Calculations on iron substituting for silicon in 4H-SiC (4H polytype, charge +2, spin 1, on the hexagonal site of Si, about C3v symmetry, nucleus: C with 4 Si at 1.87 to 1.90 Å, 3.61 Å from the atom with the most spin, mean of 9 alike) with r²SCAN on HSE06 geometries (remark: may be spin-contaminated; in a test radical the isotropic part was over 25% off the all-electron value) yield an A_iso(¹³C) of 0.66 MHz and an anisotropic ¹³C HFC A_aniso (A∥ = A_iso + 2A_aniso) of 0.60 MHz.